Calculated properties

| crystal | system | functional | remark | initial-state contribution to the Zn 1s binding energy shift from the average over Zn atoms in the defect-free film [eV] | initial-state Zn 1s core-level shift (CLS) from the same atom's binding energy in the pristine structure [eV] |
|---|---|---|---|---|---|
| amorphous InGaZnO4 | Zn atom (bonded to 4 O and 1 H; to 5 O without the defect; 1.83 Å from the defect) at an O vacancy holding two H (charge +2; as one H on metal and a hydroxyl; the missing O was bonded to 1 In, 1 Ga and 1 Zn; nearest metals Zn at 1.9 Å, Ga at 2.0 Å, In at 2.5 Å, Ga at 2.7 Å and Ga at 3.1 Å) | DFT-r2SCAN | not checked against measurements; a learned potential made the glass; without the cell's charged background, about 0.2 eV higher per unit of positive charge; with the core hole its sign may differ | 0.60 | 0.47 |